First-principles data

amorphous In-Ga-Zn oxide (In:Ga:Zn = 2:1:2), Zn atom (neighbours O at 1.98, 2.02 and 2.07 Å; H at 1.67 Å; nearest metal Zn at 2.66 Å; 1.67 Å from the defect) at interstitial H (charge -1; as H on metal; nearest metals Zn at 1.7 Å, Zn at 1.7 Å, In at 3.2 Å, In at 3.2 Å and Zn at 3.5 Å) by r²SCAN ΔSCF (remark: not checked against measurements; a learned potential made the glass; usually not the lowest form at this charge; without the cell's charged background, about 0.2 eV higher per unit of positive charge) → core-electron binding energy shift ΔCEBE of Zn 2p from the Zn mean in the defect-free film 0.04 eV